Simulation summary

| crystal | space group | system | theory | remark | result |
|---|---|---|---|---|---|
| ordered CuAlS₁.₅Se₀.₅ | C2, no. 5 | - | GGA-PBEsol | - | hole eff. mass (directional harmonic avg.) 0.530 m_0 |
| lanarkite-type MoPb₂O₅ | - | - | GGA-PBE | - | hole eff. mass (directional harmonic avg.) 2.441 m_0 |
| ScGe₂SbSe₅ | P3m1, no. 156 | -0.75% (0001) biaxial strain | rev-vdW-DF2 | - | hole eff. mass (directional harmonic avg.) 0.835 m_0; energy relative to the unstrained structure 0.939 meV/atom; average in-plane stress (σxx + σyy)/2 (tensile > 0) -0.792 GPa |
| InBiO₃ | R32, no. 155 | - | GGA-PBEsol | - | hole eff. mass (directional harmonic avg.) 1.289 m_0 |
| BiGe2SbTe5 | P3m1 | - | r²SCAN+rVV10 | - | hole eff. mass (directional harmonic avg.) 0.089 m_0 |
| ZrAl₂SrO₆ | I4̄2m, no. 121 | - | GGA-PBEsol | - | hole eff. mass (directional harmonic avg.) 0.981 m_0 |
| vacancy-ordered double perovskite SnRb₂Br₆ | - | +1% (110) biaxial strain | RPBE | doubtful | hole eff. mass (directional harmonic avg.) 1.958 m_0 |
| In3B4N7 | Cm | at 2 GPa | r²SCAN+rVV10 | - | hole eff. mass (directional harmonic avg.) 1.437 m_0 |
| Mo2SSe3 | P3m1 | - | PBE+D3(BJ) | - | hole eff. mass (directional harmonic avg.) 0.895 m_0 |
| ordered In₀.₅Ga₀.₁₂₅Al₀.₃₇₅N | P3m1, no. 156 | - | r²SCAN | - | hole eff. mass (directional harmonic avg.) 0.436 m_0 |
| AlScAg₂O₄ | P3̄m1, no. 164 | - | revPBE | - | hole eff. mass (directional harmonic avg.) 0.893 m_0; G_Hill 41.02 GPa; Hill Young's modulus EH 110.9 GPa; elastic constant C11 205.8 GPa; elastic constant C12 69.14 GPa |
| Ti₄LaBa₂LiO₁₂ | I4/mmm, no. 139 | - | DFT-LDA | doubtful | hole eff. mass (directional harmonic avg.) 2.436 m_0 |